Calculated properties

## bare wurtzite ZnO(10-10), ordered monolayer of the alcohol C18H38O (R-OH → RO* + H*, R = octadecyl, H* on a surface anion), Γ = 3.98 molecules nm⁻², 2/cell
optB88-vdW on rev-vdW-DF2 geometries results
remark: this kind of calculation missed its lab check; such changes were mostly too negative; protons moved, so the layer isn't quite the equation's product
ΔΦ (vacuum level shift, no band bending): -0.91 eV

## pristine (110) surface of rutile GeO2, ordered monolayer of the phosphonic acid C18H39O3P (R-PO(OH)2 → RPO3H* + H*, R = octadecyl, H* on a surface anion), Γ = 2.8 molecules nm⁻², 1/cell
rev-vdW-DF2 results
remark: this kind of calculation missed its lab check; sensitive to the slab's thickness; such changes were mostly too negative
ΔΦ (vacuum level shift, no band bending): -2.37 eV

## adsorbate-free Nb(110) surface, ordered monolayer of the carboxylic acid C19H38O2 (R-COOH → RCOO* + ½ H2, R = octadecyl), Γ = 3.72 molecules nm⁻², 2/cell
BEEF-vdW on rev-vdW-DF2 geometries results
remark: this kind of calculation missed its lab check; such changes were mostly too negative; a carboxylate has bent over, and binds through its carbon too
work function difference (coated minus uncoated): -0.90 eV

## α-Al2O3(1-102), hydroxylated with 4.1 singly coordinated (terminal) OH and 4.1 bridging OH per nm², ordered monolayer of the aminosilane C14H16F17NSi (O-H* + R-SiMe2(NMe2) → O-SiMe2R* + HNMe2, R = 1H,1H,2H,2H-perfluorodecyl), Γ = 2.05 molecules nm⁻², 1/cell
BEEF-vdW on rev-vdW-DF2 geometries results
remark: this kind of calculation missed its lab check; such changes were mostly too negative
ΔΦ (vacuum level shift, no band bending): 0.51 eV

## pristine GaN(10-10), ordered monolayer of the carboxylic acid C7HF5O2 (R-COOH → RCOO* + H*, R = pentafluorophenyl, H* on a surface anion), Γ = 4.06 molecules nm⁻², 2/cell
rev-vdW-DF2 results
remark: this kind of calculation missed its lab check; such changes were mostly too negative
ΔΦ (vacuum level shift, no band bending): 0.41 eV

## clean hexagonal La2O3(0001), ordered monolayer of the phosphonic acid C6H7O3P (R-PO(OH)2 → RPO3H* + H*, R = phenyl, H* on a surface anion), Γ = 2.99 molecules nm⁻², 2/cell
BEEF-vdW on rev-vdW-DF2 geometries results
remark: this kind of calculation missed its lab check; such changes were mostly too negative; protons moved, so the layer isn't quite the equation's product; includes a rearrangement of the surface
ΔΦ (vacuum level shift, no band bending): -0.50 eV

## adsorbate-free Ir(111) surface, ordered monolayer of the alcohol C10H5F17O (R-OH → RO* + ½ H2, R = 1H,1H,2H,2H-perfluorodecyl), Γ = 3.14 molecules nm⁻², 2/cell
rev-vdW-DF2 results
remark: this kind of calculation missed its lab check; such changes were mostly too negative
work function difference (coated minus uncoated): 0.00 eV

## bare Pt(111), ordered monolayer of the thiol C7H8S (R-SH → RS* + ½ H2, R = benzyl), 4.28 molecules per nm², 2 per cell
r2SCAN+rVV10 on rev-vdW-DF2 geometries results
remark: this kind of calculation missed its lab check; such changes were mostly too negative
work function difference (coated minus uncoated): -2.19 eV

## adsorbate-free Ag(111) surface, ordered monolayer of the alcohol C4H10O (R-OH → RO* + ½ H2, R = butyl), Γ = 3.97 molecules nm⁻², 2/cell
r2SCAN+rVV10 on rev-vdW-DF2 geometries results
remark: this kind of calculation missed its lab check; such changes were mostly too negative
work function difference (coated minus uncoated): -0.71 eV

## adsorbate-free Re(0001) surface, ordered monolayer of the amine C4H11N (R-NH2 → RNH2*, R = butyl), Γ = 4.36 molecules nm⁻², 2/cell
r2SCAN+rVV10 on rev-vdW-DF2 geometries results
remark: this kind of calculation missed its lab check; such changes were mostly too negative
work function difference (coated minus uncoated): -2.93 eV

## bare Ta(110), ordered monolayer of the alcohol C18H38O (R-OH → RO* + ½ H2, R = octadecyl), 4.35 molecules per nm², 1 per cell
r2SCAN+rVV10 on rev-vdW-DF2 geometries results
remark: this kind of calculation missed its lab check; such changes were mostly too negative
work function difference (coated minus uncoated): -2.54 eV

## pristine RuAl(110), ordered monolayer of the carboxylic acid C11H5F17O2 (R-COOH → RCOO* + ½ H2, R = 1H,1H,2H,2H-perfluorodecyl), Γ = 3.19 molecules nm⁻², 2/cell
BEEF-vdW on rev-vdW-DF2 geometries results
remark: this kind of calculation missed its lab check; r2SCAN+rVV10's magnetism here may be an artefact; such changes were mostly too negative
work function difference (coated minus uncoated): 1.05 eV

## 4H-SiC(0001), with one OH on each top Si atom, ordered monolayer of the aminosilane C15H36N2Si (O-H* + R-SiMe2(NMe2) → O-SiMe2R* + HNMe2, R = 11-aminoundecyl), Γ = 2.04 molecules nm⁻², 1/cell
r2SCAN+rVV10 on rev-vdW-DF2 geometries results
remark: this kind of calculation missed its lab check; on the hexagonally stacked one of this polytype's two terraces; such changes were mostly too negative; the uncoated slab has two close forms, which differ in work function
ΔΦ (vacuum level shift, no band bending): -0.20 eV

## bare Mo(110), ordered monolayer of the phosphonic acid C6H2F5O3P (R-PO(OH)2 → RPO3H* + ½ H2, R = pentafluorophenyl), 4.09 molecules per nm², 2 per cell
rev-vdW-DF2 results
remark: this kind of calculation missed its lab check; such changes were mostly too negative
work function difference (coated minus uncoated): -0.79 eV

## pristine TiN(100), ordered monolayer of the alcohol C18H38O (R-OH → RO* + ½ H2, R = octadecyl), Γ = 3.74 molecules nm⁻², 1/cell
rev-vdW-DF2 results
remark: this kind of calculation missed its lab check; such changes were mostly too negative
work function difference (coated minus uncoated): -0.01 eV

## adsorbate-free Ni(111) surface, ordered monolayer of the alcohol C8H18O (R-OH → RO* + ½ H2, R = octyl), Γ = 4.81 molecules nm⁻², 1/cell
rev-vdW-DF2 results
remark: this kind of calculation missed its lab check; such changes were mostly too negative
work function difference (coated minus uncoated): -2.17 eV

## adsorbate-free Cu(110) surface, ordered monolayer of the amine C10H6F17N (R-NH2 → RNH2*, R = 1H,1H,2H,2H-perfluorodecyl), Γ = 2.79 molecules nm⁻², 1/cell
r2SCAN+rVV10 on rev-vdW-DF2 geometries results
remark: this kind of calculation missed its lab check; such changes were mostly too negative; a thicker slab binds a little more weakly
work function difference (coated minus uncoated): -1.04 eV

## adsorbate-free Rh(111) surface, ordered monolayer of the phosphonic acid C12H27O3P (R-PO(OH)2 → RPO3* + H2, R = dodecyl), Γ = 4.6 molecules nm⁻², 2/cell
r2SCAN+rVV10 on rev-vdW-DF2 geometries results
remark: this kind of calculation missed its lab check; such changes were mostly too negative
work function difference (coated minus uncoated): -0.93 eV

## bare tetragonal SrTiO3(001), SrO-ended, ordered monolayer of the thiol C8H18S (R-SH → RS* + H*, R = octyl, H* on a surface anion), 4.95 molecules per nm², 3 per cell
r2SCAN+rVV10 on rev-vdW-DF2 geometries results
remark: this kind of calculation missed its lab check; such changes were mostly too negative; protons moved, so the layer isn't quite the equation's product
ΔΦ (vacuum level shift, no band bending): 2.05 eV

## pristine AlN(10-10), ordered monolayer of the phosphonic acid C11H23O3P (R-PO(OH)2 → RPO3H* + H*, R = undec-10-enyl, H* on a surface anion), Γ = 3.24 molecules nm⁻², 1/cell
BEEF-vdW on rev-vdW-DF2 geometries results
remark: this kind of calculation missed its lab check; such changes were mostly too negative; protons moved, so the layer isn't quite the equation's product
ΔΦ (vacuum level shift, no band bending): 1.10 eV

## bare CoSi2(111), ending in a Si-Co-Si trilayer, ordered monolayer of the carboxylic acid C9H18O2 (R-COOH → RCOO* + ½ H2, R = octyl), 3.28 molecules per nm², 2 per cell
rev-vdW-DF2 results
remark: this kind of calculation missed its lab check; such changes were mostly too negative
work function difference (coated minus uncoated): -2.19 eV

## adsorbate-free Ru(0001) surface, ordered monolayer of the phosphonic acid C6H6F9O3P (R-PO(OH)2 → RPO3H* + ½ H2, R = 1H,1H,2H,2H-perfluorohexyl), Γ = 2.27 molecules nm⁻², 1/cell
r2SCAN+rVV10 on rev-vdW-DF2 geometries results
remark: this kind of calculation missed its lab check; such changes were mostly too negative
work function difference (coated minus uncoated): -1.74 eV

## pristine (110) surface of rutile TiO2, ordered monolayer of the carboxylic acid C19H38O2 (R-COOH → RCOO* + H*, R = octadecyl, H* on a surface anion), Γ = 2.61 molecules nm⁻², 1/cell
BEEF-vdW on rev-vdW-DF2 geometries results
remark: this kind of calculation missed its lab check; sensitive to the slab's thickness; such changes were mostly too negative
ΔΦ (vacuum level shift, no band bending): -1.34 eV

## pristine (110) surface of rutile SnO2, ordered monolayer of the phosphonic acid C4H11O3P (R-PO(OH)2 → RPO3H* + H*, R = butyl, H* on a surface anion), Γ = 3.11 molecules nm⁻², 2/cell
BEEF-vdW on rev-vdW-DF2 geometries results
remark: this kind of calculation missed its lab check; sensitive to the slab's thickness; such changes were mostly too negative; a proton has passed between the heads, so the equation gives their average form
ΔΦ (vacuum level shift, no band bending): -1.52 eV